Within hybrid DFT (HSE06), Ga2MgN4Sn (Pmm2) is found to have an energy at which optical absorption first reaches 10 per micrometre of 3.832 eV, a 589 nm reflectivity of 16.86 %, a real part of the complex refractive index at 589 nm of 2.388, an Im(ñ) at 589 nm of 0.102, a real part of the complex refractive index at 193 nm of 2.656 and an Im(ñ) at 193 nm of 0.823.